{"compound": "CaAl3Ge", "space_group": "I4mm", "method": "r2SCAN", "Al 3p PDOS per atom integrated over occupied states": 2.3, "aluminum 3p band centre (filled states only, Fermi level at zero) [eV]": -3.96, "Ge 4s PDOS per atom integrated over occupied states": 1.4, "germanium 4s band centre (filled states only, Fermi level at zero) [eV]": -9.11, "Ge 4p PDOS per atom integrated over occupied states": 3.3, "germanium 4p band centre (filled states only, Fermi level at zero) [eV]": -3.74}
{"compound": "Mg4MnSe5", "space_group": "C2/m", "method": "r2SCAN", "Mn 3d PDOS per atom integrated over occupied states": 5.3, "occupied Mn 3d band centre relative to the VBM [eV]": -2.89, "Se 4p PDOS per atom integrated over occupied states": 5.4, "occupied Se 4p band centre relative to the VBM [eV]": -2.64}
{"compound": "Sr2RhInN", "space_group": "P4/mmm", "method": "r2SCAN", "Rh 4d PDOS per atom integrated over occupied states": 8.0, "rhodium 4d band centre (filled states only, Fermi level at zero) [eV]": -2.72, "In 5s PDOS per atom integrated over occupied states": 1.6, "indium 5s band centre (filled states only, Fermi level at zero) [eV]": -5.49, "In 5p PDOS per atom integrated over occupied states": 2.7, "indium 5p band centre (filled states only, Fermi level at zero) [eV]": -1.36}
{"compound": "TlGaSiO4", "space_group": "P31c", "method": "r2SCAN", "Ga 4p PDOS per atom integrated over occupied states": 0.8, "occupied Ga 4p band centre relative to the VBM [eV]": -4.23, "Si 3p PDOS per atom integrated over occupied states": 0.9, "occupied Si 3p band centre relative to the VBM [eV]": -4.16, "O 2p PDOS per atom integrated over occupied states": 5.1, "occupied O 2p band centre relative to the VBM [eV]": -2.50}
{"compound": "ScAuSrTe3", "space_group": "No. 62", "method": "r2SCAN+rVV10", "Te 5p PDOS per atom integrated over occupied states": 4.8, "occupied Te 5p band centre relative to the VBM [eV]": -2.83}
{"compound": "Zn2Y7Te2", "space_group": "No. 44", "method": "r2SCAN", "Te 5p PDOS per atom integrated over occupied states": 4.5, "tellurium 5p band centre (filled states only, Fermi level at zero) [eV]": -4.25}
{"compound": "NpAg2Rb2Se4", "space_group": "No. 12", "method": "r2SCAN+rVV10", "Rb 4p PDOS per atom integrated over occupied states": 6.0, "occupied Rb 4p band centre relative to the VBM [eV]": -11.11, "Ag 4d PDOS per atom integrated over occupied states": 9.8, "occupied Ag 4d band centre relative to the VBM [eV]": -3.82, "Np 6d PDOS per atom integrated over occupied states": 2.3, "Np 5f PDOS per atom integrated over occupied states": 4.0}
{"compound": "Be12Pt", "space_group": "No. 139", "method": "r2SCAN", "Pt 5d PDOS per atom integrated over occupied states": 8.7, "platinum 5d band centre (filled states only, Fermi level at zero) [eV]": -5.08}
{"compound": "FeCsBr4", "space_group": "No. 62", "method": "r2SCAN+U+rVV10", "Cs 5p PDOS per atom integrated over occupied states": 6.0, "occupied Cs 5p band centre relative to the VBM [eV]": -6.56, "Fe 3d PDOS per atom integrated over occupied states": 5.9, "occupied Fe 3d band centre relative to the VBM [eV]": -5.32, "Br 4p PDOS per atom integrated over occupied states": 5.5, "occupied Br 4p band centre relative to the VBM [eV]": -1.30}
{"compound": "BaMgO2", "space_group": "P4/nmm", "method": "r2SCAN", "Ba 5p PDOS per atom integrated over occupied states": 5.9, "occupied Ba 5p band centre relative to the VBM [eV]": -10.99, "O 2p PDOS per atom integrated over occupied states": 5.5, "occupied O 2p band centre relative to the VBM [eV]": -1.33}
{"compound": "ScPtSn", "space_group": "P-62m", "method": "r2SCAN", "Sn 5p PDOS per atom integrated over occupied states": 3.0, "tin 5p band centre (filled states only, Fermi level at zero) [eV]": -3.64}
{"compound": "In3Ta2Ti4C3", "space_group": "No. 15", "method": "r2SCAN", "Ti 3d PDOS per atom integrated over occupied states": 2.8, "titanium 3d band centre (filled states only, Fermi level at zero) [eV]": -2.49, "Ta 5d PDOS per atom integrated over occupied states": 3.9, "tantalum 5d band centre (filled states only, Fermi level at zero) [eV]": -3.29, "In 5s PDOS per atom integrated over occupied states": 1.1, "indium 5s band centre (filled states only, Fermi level at zero) [eV]": -5.84}
{"compound": "Al8AgPd2", "space_group": "No. 12", "method": "r2SCAN", "Pd 4d PDOS per atom integrated over occupied states": 9.3, "palladium 4d band centre (filled states only, Fermi level at zero) [eV]": -4.62, "Ag 4d PDOS per atom integrated over occupied states": 9.7, "silver 4d band centre (filled states only, Fermi level at zero) [eV]": -6.21, "Al 3p PDOS per atom integrated over occupied states": 2.2, "aluminum 3p band centre (filled states only, Fermi level at zero) [eV]": -4.27}
{"compound": "IrMg", "space_group": "No. 221", "method": "r2SCAN", "Ir 5d PDOS per atom integrated over occupied states": 8.5, "iridium 5d band centre (filled states only, Fermi level at zero) [eV]": -1.95}
{"compound": "HfSrTe3", "space_group": "No. 62", "method": "r2SCAN+rVV10", "Hf 5d PDOS per atom integrated over occupied states": 2.7, "Te 5s PDOS per atom integrated over occupied states": 1.8, "tellurium 5s band centre (filled states only, Fermi level at zero) [eV]": -11.17, "Te 5p PDOS per atom integrated over occupied states": 4.8, "tellurium 5p band centre (filled states only, Fermi level at zero) [eV]": -2.75}
{"compound": "NiRhSn4", "space_group": "I4/mcm", "method": "r2SCAN", "Sn 5p PDOS per atom integrated over occupied states": 2.6, "tin 5p band centre (filled states only, Fermi level at zero) [eV]": -3.96}